transition-state theory on HSE06-D3(BJ)//r2SCAN+rVV10 with a ωB97M-V cluster correction predicts that the etch step (*O)2SiF2 + Cl(g) → (*O)SiClF2 + *O• (Cl• breaking the Si-O back bond, from the Si side; once the site has reacted with 1 HF) on α-cristobalite SiO2(101) with 4.9 F per nm² (1.63 nm² cell) (remark: r2SCAN+rVV10 missed its lab check on barriers; semilocal DFT tends to lower or remove radicals' barriers) has a log10 of the surface reaction rate constant in s⁻¹ at 25 °C, from the adsorbed state of -17.4 and a log10 of the surface reaction rate constant in s⁻¹ at 250 °C, from the adsorbed state of -4.6.